Simulation summary

Q: What does HSE06 hybrid DFT give for SnPb4STe4 [#166] ((10-10) plane strained biaxially by +2%)?
A: The computed band gap is 0.53 eV.

Task: estimate the DD-RSH-CAM result for MoWTe4 [#160].
Answer: computed band gap 1.23 eV

Q: What does HSE06 hybrid DFT give for AuAgBa2O4 [#12] (remark: without LO-TO splitting)?
A: The maximum zone-center phonon frequency (no LO-TO splitting) is 575 cm⁻¹.

Q: What does DFT (PBEsol) give for Pb2Si3C3 [#6]?
A: The formation enthalpy is 0.34 eV/atom.

Task: estimate the DFT (PBEsol) result for Fr2Na3Cl5 [C2/m].
Answer: Debye temperature ΘD from the average sound velocity 162.0 K

Q: What does HISS give for Zr4Al [I4/m]?
A: The computed band gap is 0.00 eV.

Q: What does HSE06 hybrid DFT give for LaYTl2Te4 [P2/m]?
A: The computed band gap is 1.22 eV.

Q: What does SevenNet-0 (machine-learned potential) give for RuPbTeO6 [#149] ((0001) plane strained biaxially by -1%)?
A: The volume per atom is 14.6 Å³/atom.

Q: What does HSE06 hybrid DFT give for Ta2MgSe6 [#44]?
A: The formation enthalpy is -0.71 eV/atom.

Task: estimate the r2SCAN meta-GGA result for CdRb2F2Cl2 [#139].
Answer: static relative permittivity 6.2

Task: estimate the DFT (PBEsol) result for Sr2Ge4Te5S [#12] (remark: doubtful).
Answer: ε∞ (isotropic average) 25.55 and direction-averaged n(0) 5.055

Task: estimate the GFN1-xTB (tight binding) result for Al2Ga4As5P [#8].
Answer: volume per atom 22.9 Å³/atom

Q: What does HSE06 hybrid DFT give for Ag2InGa [P4/mmm] (remark: without LO-TO splitting)?
A: The maximum zone-center phonon frequency (no LO-TO splitting) is 135 cm⁻¹.

Q: What does HSE06 hybrid DFT give for In2Cu2Co [#156] (at 8 gigapascals) (remark: doubtful)?
A: The magnetization M is 0.34 μB/atom.

Q: What does DFT (PBEsol) give for Al2MgB6 [#191]?
A: The electronic DOS in a window of about ±0.2 eV centered on the Fermi energy is 0.093 states/eV per atom.

Q: What does HSE06 hybrid DFT give for CaSrSb2O4Cl2 [#38]?
A: The calculated density is 4.619 g/cm^3, the ⟨dNN⟩ is 2.358 Å, the cell length a is 5.401 Å, the lattice constant b is 5.588 Å, the c-axis length is 12.06 Å and the average nearest-neighbor distance at the 4-coordinate Ca site is 2.383 Å.